Calculated properties

Ca$_{2}$RhZnO$_{6}$ in C2/m / LAK / highest spin magnetic moment among all atomic sites 1.459 μB
As2BaMnO2SrZn2 in I4mm, +1% biaxial strain in the (001) plane, other dimensions held / HSE06 / highest spin magnetic moment among all atomic sites 4.471 μB
CsRbIrCl$_{4}$Br$_{2}$ in I$\bar{4}$m2 / PBEsol+SOC / highest spin magnetic moment among all atomic sites 0.175 μB / largest orbital moment magnitude on any atom 0.264 μB
Cs$_{2}$ReF$_{6}$ (cesium hexafluororhenate(IV)) in P$\bar{3}$m1, +1.5% biaxial strain in the (0001) plane / PBEsol / highest spin magnetic moment among all atomic sites 2.458 μB / strain energy E$_{s}$ 0.702 meV per atom / ⟨σ$_{∥}$⟩ (tension positive) 0.663 GPa
SrCuCrS3 in Cmcm, spins parallel / r2SCAN / highest spin magnetic moment among all atomic sites 2.832 μB
Mn$_{6}$ZnGeN$_{2}$ in P4/mmm / HSE06 / highest spin magnetic moment among all atomic sites 3.593 μB
SrCu$_{3}$Ge$_{4}$O$_{12}$ in Im$\bar{3}$, on the lattice of SrCu3Sn4O12 / r2SCAN / highest spin magnetic moment among all atomic sites 0.645 μB
NpCuS$_{2}$ in P2$_{1}$/c / LDA+SOC / highest spin magnetic moment among all atomic sites 3.271 μB / largest orbital moment magnitude on any atom 2.852 μB
Na$_{2}$InNiF$_{8}$ in P2/m, on the lattice of Ag2InNiF8 / LDA / highest spin magnetic moment among all atomic sites 0.777 μB
BaPbUCoO$_{6}$ in P4/nmm / TM / highest spin magnetic moment among all atomic sites 2.142 μB
BaInVF$_{6}$ in P3m1, spins 120° spiral / HSE12 / highest spin magnetic moment among all atomic sites 1.539 μB / energy with respect to the calculation started from parallel spins 0.274 meV per V atom
Mn2NiZnC in P4/mmm, spins up-up-down / BEEF-vdW / highest spin magnetic moment among all atomic sites 2.264 μB / energy relative to the ferromagnetically initialized state 20.04 meV per Mn atom
Mo$_{2}$VTe$_{6}$ in C2/m / HSE06 / highest spin magnetic moment among all atomic sites 1.973 μB
NpCuSbO in P4/nmm, +3.6% shear strain between [110] and [001] / HSE06 / highest spin magnetic moment among all atomic sites 3.382 μB
Rb2PuO2Cl4 in C2/m / r2SCAN / highest spin magnetic moment among all atomic sites 1.623 μB
monoclinic RuLaCa2O6 in C2/m / PBEsol / highest spin magnetic moment among all atomic sites 1.967 μB